DFT results

compound  space group  functional  volume [Å³/atom]
S4 Te1 Zr1  C2/m  PET-MAD-S 1.6+D3(BJ) (machine-learned potential)  24
Au2PdSn  I-4m2  r2SCAN+SOC  18
In3 Na4 Rh1 Se8  R-3m  r2SCAN  23
Co5 Ir1 Ti1 V5  Cm  r2SCAN  13